triclinic AgZr7O16 (P1) by PBE0 (remark: the magnetic order is undecided) => magnetic moment 0.04 μB per atom
orthorhombic Ni6MnO8 (Cmmm) by r²SCAN+U => magnetic moment 0.20 μB per atom
rhombohedral Tl2Hf5N3 (R-3m) by r²SCAN => magnetic moment 0.00 μB per atom
Nb2AlB6 (P6/mmm) by r²SCAN+rVV10 => magnetic moment 0.00 μB per atom
hexagonal HoPdSn (P-62m) by r²SCAN (remark: 4f moments left out) => magnetic moment 0.00 μB per atom
tetragonal Zr2GaSb3 (P-4m2) by r²SCAN+rVV10 => magnetic moment 0.00 μB per atom
CuAu-type NaBi by r²SCAN+rVV10 => magnetic moment 0.00 μB per atom
Ta2Nb3 (Fmmm) by MS2 => magnetic moment 0.00 μB per atom
tetragonal In9SnTe6 (I4/m) by r²SCAN+rVV10 => magnetic moment 0.00 μB per atom
triclinic Ba3Ga4O9 (P-1) by r²SCAN => magnetic moment 0.00 μB per atom
Sc8As4Se3 (C2/m) by r²SCAN+rVV10 => magnetic moment 0.00 μB per atom
Ba2Ge2Se5 (Pnma) by r²SCAN => magnetic moment 0.00 μB per atom